Formula & Symmetry & Functional & Remark & net magnetization [Bohr magnetons per atom] \\
\hline
double perovskite WNiBa$_2$O$_6$ & - & DFT-HSE06 & - & 0.0 \\
K3Mn2O8 & R-3m & DFT-r2SCAN & the magnetic order is undecided & 0.1 \\